Calculated properties

Si4GeC3 [P-43m], neutral Si-on-Ge antisite, 32-atom cell
functional: r2SCAN+D3(BJ)
remark: doubtful
density of states within about 0.4 eV of the Fermi energy: 0.080 states/eV per atom

ordered W₀.₂₅Mo₀.₇₅N [P-6m2], neutral vacant Mo site (VMo) (site 2 of 2), supercell of 32 atoms
functional: PBEsol
density of states within about 0.4 eV of the Fermi energy: 0.375 states/eV per atom

Pt₂Pb₇Sn [Cm]
functional: WC
density of states within about 0.4 eV of the Fermi energy: 0.503 states/eV per atom

CaN₂ [I4/mmm], C dopant on a N site (CN), C doping level: 10%
functional: r²SCAN
density of states within about 0.4 eV of the Fermi energy: 0.421 states/eV per atom

MoGeSi [I4mm]
functional: rSCAN
density of states within about 0.4 eV of the Fermi energy: 0.153 states/eV per atom

L11 PtCu
functional: WC
density of states within about 0.4 eV of the Fermi energy: 0.511 states/eV per atom

MoRu3 [P63/mmc], neutral Ru vacancy, 24-atom cell
functional: LDA
density of states within about 0.4 eV of the Fermi energy: 0.968 states/eV per atom

Mo₆IrPt [Pm-3], Ag dopant on a Pt site (AgPt), 1 out of 4
functional: PBEsol
density of states within about 0.4 eV of the Fermi energy: 1.034 states/eV per atom

HfNbN₂ [P-6m2]
functional: PBE
density of states within about 0.4 eV of the Fermi energy: 0.348 states/eV per atom

TaWS₃Se [P3m1], P dopant on a S site (PS) (site 1 of 3), P doping level: 8.33%
functional: LDA
density of states within about 0.4 eV of the Fermi energy: 0.360 states/eV per atom

Bi₇Sb [R-3m], large pair separation
functional: PBEsol
remark: doubtful
density of states within about 0.4 eV of the Fermi energy: 0.218 states/eV per atom

BaLaCuBO₅ [P4bm]
functional: vdW-DF-cx
density of states within about 0.4 eV of the Fermi energy: 0.100 states/eV per atom